Calculated properties

monoclinic Sc6Se2Te7 (C2/m) | r²SCAN+D3(BJ) | V/N 28.9 A^3/atom
Hf2ZrTiS2Se6 (Cm), +0.75% biaxial strain in the (100) plane | r²SCAN+D3(BJ) | first-shell Hf bond distance (max.) 2.666 Å | out-of-plane strain normal to (100) -0.352 %